First-principles data

* clean Ta(110), surface Ta atom (bonded to 10 Ta, and to O of the adsorbate; 0.1 Å above the adsorbate-free surface's top heavy atom; one of 7 alike) beside reacted RuO4 (split into ORu (on Ta) and 3 × O (on Ta)), coverage 0.81 × 10¹⁴ cm⁻²: r2SCAN+rVV10 (remark: other products may be lower) shortest bond length Ta-Ta 2.73 Å, longest bond length Ta-Ta 3.45 Å, bond length Ta-O (to the adsorbate) 2.01 Å